DFT results

Formula	Space group	System	Theory	Remark	Result
ordered PbS0.8Te0.2	Immm, no. 71	-	DFT-PBEsol	-	mean atomic volume 27.2 Å^3/atom
ordered Ba0.5Sr0.5InAlTe4	P422, no. 89	-	WC	doubtful: it includes the strain energy of another functional's geometry	ΔEf -0.78 eV atom⁻¹
LaNi2BiSb(1 0 0)	P4/nmm, no. 129	slab thickness = 4.5 Å	MACE-MPA-0 (machine-learned potential)	-	specific surface energy 0.65 J m⁻²
Ti2CO	-	film with its surfaces parallel to the (110) planes, approximately 8 Å thick, with V on the outermost Ti sites	hybrid DFT (HSE06)	doubtful: the result may owe much to the strain of another method's geometry	highest spin moment of any atom 1.632 μ_B